First-principles data

DFT (PBEsol) predicts that a (100) slab of tetragonal Cu2Te2Tl (I4/mmm) (t_film = 7.8 Å) has an average distance from each atom to its closest neighbor of 2.669 Å, a separation of the film's two opposite outermost atomic planes of 6.495 Å and a minimum nearest-neighbour distance of 2.452 Å.
r2SCAN meta-GGA gives the (010) surface of ScAlN2 (Pna21) (13.7 Å film) an average distance from each atom to its closest neighbor of 1.908 Å, a separation of the film's two opposite outermost atomic planes of 11.96 Å and a minimum nearest-neighbour distance of 1.799 Å.
DFT (PBEsol) predicts that the (100) surface of ScBSe3 (I-4m2) (3.6 Å film) has an average distance from each atom to its closest neighbor of 2.147 Å, a separation of the film's two opposite outermost atomic planes of 4.801 Å and a minimum nearest-neighbour distance of 1.875 Å.
DFT (PBE) predicts that a (001) slab of C2/c clinoferrosilite (FeO3Si) (t_film = 7.5 Å) has an average distance from each atom to its closest neighbor of 1.698 Å, a separation of the film's two opposite outermost atomic planes of 6.216 Å and a minimum nearest-neighbour distance of 1.574 Å.
DFT (PBE) predicts that the (11-20) surface of MgCd2Te3 (P3m1) (4.7 Å film) has an average distance from each atom to its closest neighbor of 2.769 Å, a separation of the film's two opposite outermost atomic planes of 2.870 Å and a minimum nearest-neighbour distance of 2.739 Å.
r2SCAN meta-GGA predicts that a (10-10) slab of hexagonal Mg2Sc (P63/mmc) (t_film = 11.1 Å) has an average distance from each atom to its closest neighbor of 3.161 Å, a separation of the film's two opposite outermost atomic planes of 9.139 Å and a minimum nearest-neighbour distance of 3.114 Å.
DFT (PBEsol) gives the (100) surface of orthorhombic LaGaO3 (Pnma) (5.5 Å film) an average distance from each atom to its closest neighbor of 2.001 Å, a separation of the film's two opposite outermost atomic planes of 4.641 Å and a minimum nearest-neighbour distance of 1.871 Å.
PBE+D3(BJ) predicts that a nanosheet of monoclinic BiSbTe3 (P2/m) (2 ML) has an average distance from each atom to its closest neighbor of 3.044 Å, a thickness between the outermost atoms of 17.61 Å and an average spacing between neighboring layers of 10.11 Å.
DFT (PBEsol) predicts that a (111) slab of antifluorite Mg2Sn (t_film = 7.8 Å) has an average distance from each atom to its closest neighbor of 2.860 Å, a separation of the film's two opposite outermost atomic planes of 5.273 Å and a minimum nearest-neighbour distance of 2.813 Å.
DFT (PBEsol) gives monoclinic Ge2O6Ti (C2) (remark: doubtful) an average distance from each atom to its closest neighbor of 1.769 Å and a mean bond length at the Ge site for 4-fold coordination of 1.769 Å.
DFT (PBE) predicts that a (11-20) slab of trigonal AlAs3Ga2 (P3m1) (t_film = 4.1 Å) has an average distance from each atom to its closest neighbor of 2.431 Å, a separation of the film's two opposite outermost atomic planes of 2.554 Å and a minimum nearest-neighbour distance of 2.419 Å.
DFT (PBE) predicts that a (010) slab of monoclinic ordered Hf0.5Zr0.5Si (P21/m) (t_film = 7.6 Å) has an average distance from each atom to its closest neighbor of 2.552 Å, a separation of the film's two opposite outermost atomic planes of 5.828 Å and a minimum nearest-neighbour distance of 2.413 Å.
DFT (PBEsol) gives the (001) surface of Fe2C (Pnnm) (4.2 Å film) an average distance from each atom to its closest neighbor of 1.861 Å, a separation of the film's two opposite outermost atomic planes of 2.940 Å and a minimum nearest-neighbour distance of 1.833 Å.
DFT (PBEsol) predicts that a (100) slab of orthorhombic NiSi2Ti (Pmn21) (t_film = 3.8 Å) has an average distance from each atom to its closest neighbor of 2.356 Å, a separation of the film's two opposite outermost atomic planes of 2.259 Å and a minimum nearest-neighbour distance of 2.270 Å.
DFT (PBEsol) gives a (010) slab of monoclinic HfO2 (P21/c) (t_film = 5.2 Å) an average distance from each atom to its closest neighbor of 1.963 Å, a separation of the film's two opposite outermost atomic planes of 4.112 Å and a minimum nearest-neighbour distance of 1.913 Å.
DFT (PBE) gives the (100) surface of LaNiZnSi (Cmmm) (4.2 Å film) an average distance from each atom to its closest neighbor of 2.510 Å, a separation of the film's two opposite outermost atomic planes of 3.460 Å and a minimum nearest-neighbour distance of 2.298 Å.
DFT (PBE) predicts that a (11-20) slab of rhombohedral ordered Ga0.2Al0.8Sb (R3m) (t_film = 8.8 Å) has an average distance from each atom to its closest neighbor of 2.684 Å, a separation of the film's two opposite outermost atomic planes of 7.219 Å and a minimum nearest-neighbour distance of 2.670 Å.
DFT (PBE) gives a (10-10) slab of trigonal Pb3STe2 (P-3m1) (t_film = 3.9 Å) an average distance from each atom to its closest neighbor of 2.920 Å, a separation of the film's two opposite outermost atomic planes of 2.163 Å and a minimum nearest-neighbour distance of 2.853 Å.
r2SCAN meta-GGA gives a (010) slab of monoclinic PdSi2Ti (P21/m) (t_film = 7.0 Å) an average distance from each atom to its closest neighbor of 2.420 Å, a separation of the film's two opposite outermost atomic planes of 5.683 Å and a minimum nearest-neighbour distance of 2.316 Å.
DFT (PBEsol) gives the (010) surface of Ti2CN (Pmmn) (4.2 Å film) an average distance from each atom to its closest neighbor of 2.055 Å, a separation of the film's two opposite outermost atomic planes of 2.214 Å and a minimum nearest-neighbour distance of 2.022 Å.
DFT (PBEsol) gives a (010) slab of orthorhombic Ge2NiPt (Pmc21) (t_film = 11.9 Å) an average distance from each atom to its closest neighbor of 2.390 Å, a separation of the film's two opposite outermost atomic planes of 10.47 Å and a minimum nearest-neighbour distance of 2.360 Å.
PBE+D3(BJ) gives a sheet of 1T-SnSe2 (P-3m1) (3 layers) an average distance from each atom to its closest neighbor of 2.731 Å, a thickness between the outermost atoms of 15.23 Å and an average spacing between neighboring layers of 6.017 Å.
DFT (PBEsol) predicts that a (010) slab of orthorhombic O6Pb2VY (Amm2) (t_film = 9.3 Å) has an average distance from each atom to its closest neighbor of 1.970 Å, a separation of the film's two opposite outermost atomic planes of 8.469 Å and a minimum nearest-neighbour distance of 1.633 Å.
DFT (PBE) gives a (010) slab of orthorhombic BiF2N2V (Cmmm) (t_film = 7.5 Å) an average distance from each atom to its closest neighbor of 2.006 Å, a separation of the film's two opposite outermost atomic planes of 7.176 Å and a minimum nearest-neighbour distance of 1.837 Å.
DFT (PBEsol) predicts that a (001) slab of monoclinic RuSSb (P21/c) (t_film = 8.6 Å) has an average distance from each atom to its closest neighbor of 2.356 Å, a separation of the film's two opposite outermost atomic planes of 6.816 Å and a minimum nearest-neighbour distance of 2.241 Å.
DFT (PBEsol) gives a (11-20) slab of rhombohedral CuInSTe (R3m) (t_film = 4.2 Å) an average distance from each atom to its closest neighbor of 2.379 Å, a separation of the film's two opposite outermost atomic planes of 2.997 Å and a minimum nearest-neighbour distance of 2.278 Å.
PBE+D3(BJ) gives a nanosheet of 4Hb-Se2Ta (2 ML) an average distance from each atom to its closest neighbor of 2.596 Å, a thickness between the outermost atoms of 9.486 Å and an average spacing between neighboring layers of 6.133 Å.
DFT (PBEsol) predicts that the (110) surface of Au (Im-3m) (11.5 Å film) has an average distance from each atom to its closest neighbor of 2.799 Å, a separation of the film's two opposite outermost atomic planes of 9.139 Å and a minimum nearest-neighbour distance of 2.794 Å.
DFT (PBEsol) gives a (010) slab of marcasite-type FeP2 (Pnnm) (t_film = 11.2 Å) (remark: doubtful) an average distance from each atom to its closest neighbor of 2.196 Å, a separation of the film's two opposite outermost atomic planes of 9.999 Å and a minimum nearest-neighbour distance of 2.116 Å.
DFT (PBEsol) gives SrTeO3 (P21/m) an average distance from each atom to its closest neighbor of 2.035 Å, a lattice parameter a of 4.228 Å, a lattice constant b of 5.784 Å, a conventional unit-cell parameter β of 105.4 deg and a mean bond length at the Sr site for 7-fold coordination of 2.649 Å.
DFT (PBEsol) predicts that a (111) slab of cubic Al2Ti (Fm-3m) (t_film = 10.7 Å) (remark: doubtful: the cells may differ in a second way, such as a distortion that only some of them made, so their differences needn't come from the stated change) has an average distance from each atom to its closest neighbor of 2.588 Å, a separation of the film's two opposite outermost atomic planes of 6.673 Å and a minimum nearest-neighbour distance of 2.556 Å.
r2SCAN meta-GGA predicts that the (100) surface of ScIn2N3 (Cmc21) (10.7 Å film) has an average distance from each atom to its closest neighbor of 2.095 Å, a separation of the film's two opposite outermost atomic planes of 8.759 Å and a minimum nearest-neighbour distance of 2.060 Å.